compound & symmetry & case & theory & remark & result \\
\hline
In2AuAg & Fm-3m & on the lattice of Mg2AuAg & GGA-PBEsol & doubtful & mean magnitude of the group velocity on the Fermi surface 10.34 10⁵ m/s \\
TiAg2 & I4/mmm & - & PET-OMat-S (machine-learned potential) & - & formation energy per atom 0.04 eV/atom \\
CaLa$_2$Ru & P4/mmm, #123 & - & optB88-vdW & - & computed band gap E$_g$ 0.00 eV \\
Cs$_2$PbCl$_2$At$_2$ & I4/mmm, #139 & +2% uniaxial strain parallel to [110] & GGA-PBEsol & - & wavenumber of the lowest-lying optical phonon at the Brillouin zone centre (negative if imaginary) 18.71 cm⁻¹; average ε$_∞$ 4.103; static refractive index n(0) averaged over directions 2.026 \\